Simulation summary

monoclinic CsRbNa2Cl4 in P2/m, monoclinic by r²SCAN+rVV10 → formation enthalpy -2.17 eV atom⁻¹
orthorhombic FeRuIr4 in Pmmm, orthorhombic by r²SCAN → formation enthalpy -0.04 eV atom⁻¹